- La2Sb4O8BrCl (space group I4/mmm): hybrid DFT (HSE06) energy of mixing from LaSb2O4Cl and LaSb2O4Br in the P4/mmm structure 1.430 meV/atom